Simulation summary

When CdAlSbTe (R3m) is calculated with HSE06, the calculated band gap is 1.68 eV.

We ran HSEsol on the magnesium cadmium telluride MgCd2Te3 (Cc) and found that its calculated band gap is 2.07 eV.